Computed values

At the GW (G0W0@r2SCAN) level, SrSi2O5 (Cmce) shows a calculated least direct gap of 7.66 eV, a quasiparticle weight at valence top of 0.81, a quasiparticle weight at conduction bottom of 0.86, a calculated band gap with spin-orbit coupling of 7.66 eV and a calculated least direct gap with spin-orbit coupling of 7.66 eV.
According to DFT-HSE06, Tl2Zn3TcF12 (R-3m) has a calculated least direct gap of 4.49 eV.
According to r2SCAN+rVV10, Cs2Rb3Cl5 (C2/m) has a calculated least direct gap of 5.09 eV.
According to DFT-HSE06, SrZrN2 (I-42d) has a calculated least direct gap of 3.39 eV and a calculated band gap with spin-orbit coupling of 3.17 eV.
According to DFT-HSE06, Zr2ON2 (P1) has a calculated least direct gap of 2.88 eV and a calculated band gap with spin-orbit coupling of 2.74 eV.
According to DFT-r2SCAN, CaMgSe2 (R-3m) has a calculated least direct gap of 3.46 eV.
According to DFT-HSE06, Na10SrSi12 (I-43m) has a calculated least direct gap of 1.47 eV and a calculated band gap with spin-orbit coupling of 1.36 eV.
At the r2SCAN+rVV10 level, erbium bromide (C2/m) (remark: 4f levels left out) shows a calculated least direct gap of 4.24 eV.
According to DFT-HSE06, Na3RhH6 (Pnma) has a calculated least direct gap of 4.59 eV, a calculated band gap with spin-orbit coupling of 4.30 eV and a calculated least direct gap with spin-orbit coupling of 4.50 eV.
According to r2SCAN+rVV10, K3PuCl6 (R-3) has a calculated least direct gap of 1.05 eV and a calculated band gap with spin-orbit coupling of 0.90 eV.
According to DFT-HSE06, K2ThMo3O12 (C2/c) has a calculated least direct gap of 5.06 eV, a calculated band gap with spin-orbit coupling of 5.04 eV and a calculated least direct gap with spin-orbit coupling of 5.06 eV.
According to DFT-HSE06, C14H13NO4 (Pc) has a calculated least direct gap of 3.76 eV and a calculated band gap with spin-orbit coupling of 3.69 eV.
At the DFT-HSE06 level, cesium dodecachlorododecaborate (Fm-3) shows a calculated least direct gap of 4.77 eV and a calculated band gap with spin-orbit coupling of 4.77 eV.
At the DFT-HSE06 level, Ba2VS3F2 (Pnma) shows a calculated least direct gap of 2.27 eV.
At the DFT-HSE06 level, Bi2InSe4Cl (C2/m) shows a calculated least direct gap of 1.97 eV, a calculated band gap with spin-orbit coupling of 1.47 eV and a calculated least direct gap with spin-orbit coupling of 1.68 eV.
At the DFT-HSE06 level, AcOCl (P4/nmm) shows a calculated least direct gap of 5.82 eV, a calculated band gap with spin-orbit coupling of 5.71 eV and a calculated least direct gap with spin-orbit coupling of 5.71 eV.
According to DFT-HSE06, K2NaZnF6 (Fm-3m) has a calculated least direct gap of 0.76 eV.
According to DFT-HSE06, BaFeCl4 (I4122) has a calculated least direct gap of 3.72 eV.
At the DFT-HSE06 level, Cs2CrCl5·4H2O (C2/c) shows a calculated least direct gap of 4.69 eV.
At the DFT-HSE06 level, Li2MgSnBr6 (R3) shows a calculated least direct gap of 4.00 eV, a calculated band gap with spin-orbit coupling of 3.87 eV and a calculated least direct gap with spin-orbit coupling of 3.94 eV.
According to r2SCAN+rVV10, C11H7Br2N5O6 (P-1) has a calculated least direct gap of 1.55 eV.
According to DFT-HSE06, K2AuH3 (C2/c) has a calculated least direct gap of 1.84 eV, a calculated band gap with spin-orbit coupling of 1.78 eV and a calculated least direct gap with spin-orbit coupling of 1.80 eV.
According to DFT-HSE06, Ca6As2PI3 (C2/m) has a calculated least direct gap of 2.57 eV, a calculated band gap with spin-orbit coupling of 2.15 eV and a calculated least direct gap with spin-orbit coupling of 2.56 eV.
According to DFT-HSE06, Cu2NiSiO5 (C2/m) has a calculated least direct gap of 3.60 eV.
At the DFT-r2SCAN level, Li2Ag3OsO6 (C2/m) shows a calculated least direct gap of 0.32 eV and a calculated band gap with spin-orbit coupling of 0.14 eV.
According to DFT-HSE06, Ba2OClF (P3m1) has a calculated least direct gap of 5.01 eV and a calculated band gap with spin-orbit coupling of 4.70 eV.
According to DFT-HSE06, Ag2Ir3O8 (C2/m) has a calculated least direct gap of 0.75 eV.
According to DFT-HSE06, KRaY(BO3)2 (R3m) has a calculated least direct gap of 5.56 eV, a calculated band gap with spin-orbit coupling of 5.57 eV and a calculated least direct gap with spin-orbit coupling of 5.57 eV.
According to r2SCAN+rVV10, C9H9NNaO7PS (P-1) has a calculated least direct gap of 2.09 eV.
At the r2SCAN+rVV10 level, C5H7N3O3 (P21/c) shows a calculated least direct gap of 3.72 eV.
According to DFT-HSE06, Sr6As2PCl3 (C2/m) has a calculated least direct gap of 2.16 eV and a calculated band gap with spin-orbit coupling of 1.99 eV.
According to DFT-HSE06, C15H18O4S (P-1) has a calculated least direct gap of 5.06 eV and a calculated band gap with spin-orbit coupling of 5.05 eV.